Simulation summary

At the r2SCAN level, Au8In3Sn (space group R3m, #160) shows an atomic volume of 20.7 Å3/atom. According to PBEsol, Nb5Se4 (space group I4/m) (-1.5% uniaxial strain along [100]) has an average DOS within approximately ±0.2 eV of the Fermi level of 0.540 states/eV per atom, a strain energy of 1.219 meV/atom and a uniaxial normal stress (compression negative) of -1.403 GPa.